First-principles data

* ditungsten boride in I4/mcm, vanadium at the W position, 1-in-16 replacement: DFT-PBEsol DOS within ~0.4 eV of EF 0.542 states/eV per atom
* AlAg3 in Pm-3m, Al_Ag⁰, supercell of 32 atoms, under aluminum-rich conditions: DFT-PBE defect formation enthalpy ΔHf -0.1 eV